Calculations on CsNa2SbSe2S2 (space group Fmm2) with DFT (PBEsol) yield a mean clamped-ion dielectric constant of 4.503 and a mean long-wavelength refractive index of 2.122.
Calculations on CdBr₃ (space group C2, no. 5) with DFT (r2SCAN) (remark: doubtful: it relaxed to a cell whose proportions differ from the given one's by over 8%) yield a mean clamped-ion dielectric constant of 3.540 and a mean long-wavelength refractive index of 1.881.
Calculations on MgCd₅Se₆ (space group C222, no. 21) with DFT (PBEsol) (remark: doubtful) yield a mean clamped-ion dielectric constant of 7.191 and a mean long-wavelength refractive index of 2.682.
Calculations on Ca₄Bi₂O (space group I4/mmm, no. 139) (+4.5% shear strain between [100] and [001]) with PBEsol+D3(BJ) (remark: doubtful) yield a mean clamped-ion dielectric constant of 12.97 and a mean long-wavelength refractive index of 3.601.
Calculations on Rb2Mg2H4ClF (space group I4/mmm) with PBEsol+D3(BJ)-ATM yield a mean clamped-ion dielectric constant of 3.407, a mean long-wavelength refractive index of 1.846 and a double refraction (ne − no) of -0.076.
With DFT (PBEsol), we obtain for Cs2SnBrCl3I2 (space group Fmm2) (+3% biaxial strain in the (100) plane, other dimensions held) (remark: doubtful) a mean clamped-ion dielectric constant of 3.514 and a mean long-wavelength refractive index of 1.875.
Calculations on LiCuGa₂Se₄ (space group I4̄, no. 82) (+0.75% uniaxial strain along [110]) with DFT (PBEsol) (remark: doubtful) yield a mean clamped-ion dielectric constant of 8.436 and a mean long-wavelength refractive index of 2.904.
With SOGGA, we obtain for NaCa₂PO (space group P4/mmm, no. 123) (remark: doubtful) a mean clamped-ion dielectric constant of 7.645 and a mean long-wavelength refractive index of 2.765.
With DFT (r2SCAN), we obtain for CsKRb₃F₅ (space group Cm, no. 8) a mean clamped-ion dielectric constant of 2.082 and a mean long-wavelength refractive index of 1.443.
With DFT (PBEsol), we obtain for Cs₄Br₃I (space group Cmmm, no. 65) a mean clamped-ion dielectric constant of 2.715 and a mean long-wavelength refractive index of 1.648.
Calculations on strontium hexafluorogermanate (space group Fm3̄m, no. 225) (+2.4% biaxial strain in the (111) plane) with DFT (r2SCAN) yield a mean clamped-ion dielectric constant of 1.789, a mean long-wavelength refractive index of 1.337 and a double refraction (ne − no) of -0.009.
Calculations on Sr2La2Ag2Se3S3 (space group Cm) with r2SCAN+D3(BJ) yield a mean clamped-ion dielectric constant of 6.253 and a mean long-wavelength refractive index of 2.501.
Calculations on Be3HgTe4 (space group P-43m) (+3% biaxial strain in the (110) plane) with DFT-LDA (remark: doubtful) yield a mean clamped-ion dielectric constant of 9.285 and a mean long-wavelength refractive index of 3.047.
With DFT (PBEsol), we obtain for CaMg₂CdO₄ (space group Cmmm, no. 65) a mean clamped-ion dielectric constant of 4.066 and a mean long-wavelength refractive index of 2.016.
With DFT (PBEsol), we obtain for lanthanum fluoride sulfide (space group P6̄m2, no. 187) a mean clamped-ion dielectric constant of 5.921, a mean long-wavelength refractive index of 2.433 and a double refraction (ne − no) of 0.066. Experiment gives LaSF (P4/nmm) a refractive index of 2.06 (at 589 nm, middle principal value).
Calculations on Mg₄SO₃ (space group Amm2, no. 38) with r2SCAN+D3(BJ) yield a mean clamped-ion dielectric constant of 3.182 and a mean long-wavelength refractive index of 1.784.
With DFT (PBEsol), we obtain for silicon dioxide (space group P2₁/c, no. 14) (-0.8% biaxial strain in the (001) plane) a mean clamped-ion dielectric constant of 2.276 and a mean long-wavelength refractive index of 1.509. In experiments on unstrained SiO2 (amorphous), the electronic permittivity is 2.25 and the refractive index is 1.46 (infrared).
With AK13, we obtain for Ba2AlTaO6 (space group Fm-3m) a mean clamped-ion dielectric constant of 4.215, a mean long-wavelength refractive index of 2.053 and a double refraction (ne − no) of 0.000.
With DFT (PBEsol), we obtain for Sr₂SbSnP (space group P2₁/m, no. 11) (remark: doubtful) a mean clamped-ion dielectric constant of 11.47, an average lattice thermal conductivity at 300 K of 1.639 W m-1 K-1, a directionally averaged lattice thermal conductivity at 300 K without isotope scattering of 1.645 W m-1 K-1 and a mean long-wavelength refractive index of 3.387.
With DFT (r2SCAN), we obtain for FrIBrCl (space group R3m, no. 160) a mean clamped-ion dielectric constant of 3.397, a mean long-wavelength refractive index of 1.843 and a double refraction (ne − no) of 0.511.
Calculations on BaScAgTeSe₂ (space group Cmc2₁, no. 36) with DFT (r2SCAN) yield a mean clamped-ion dielectric constant of 7.863 and a mean long-wavelength refractive index of 2.804.
With DFT (PBEsol), we obtain for Mg₃Cd₂ZnTe₆ (space group P3m1, no. 156) (remark: doubtful) a mean clamped-ion dielectric constant of 7.041, an average lattice thermal conductivity at 300 K of 3.752 W m-1 K-1, a lattice thermal conductivity κ⊥ (normal to c) at 300 K of 4.321 W m-1 K-1, a lattice thermal conductivity parallel to c (300 K) of 2.615 W m-1 K-1, a directionally averaged lattice thermal conductivity at 300 K without isotope scattering of 3.827 W m-1 K-1 and a mean long-wavelength refractive index of 2.653.
Calculations on potassium tricyanomethide (space group P1̄, no. 2) with DFT (PBEsol) yield a mean clamped-ion dielectric constant of 2.325 and a mean long-wavelength refractive index of 1.525.
With HLE16, we obtain for Al₄GaN₅ (space group Immm, no. 71) (-3.6% biaxial strain in the (001) plane) a mean clamped-ion dielectric constant of 5.065 and a mean long-wavelength refractive index of 2.251.